Computed values

[HSE06] alpha-Al₂O₃, substitutional magnesium on the aluminum site next to substitutional calcium on the aluminum site, charge -1, spin 1/2, about C1 symmetry, nucleus: O with 4 Al at 1.86 to 1.98 Å, 4.93 Å from the atom with the most spin: net p spin on the atom (in its PAW sphere) = 0.015 electrons
[HSE06] monoclinic HfO₂ in P2₁/c, substitutional yttrium on the hafnium site next to substitutional carbon on the oxygen site, charge 0, spin 1/2, on the O site with 3 Hf at a mean 2.08 Å, about C1 symmetry, nucleus: O with 1 C at 1.47 Å and 3 Hf at 2.22 Å, 1.47 Å from the atom with the most spin: net p spin on the atom (in its PAW sphere) = 0.040 electrons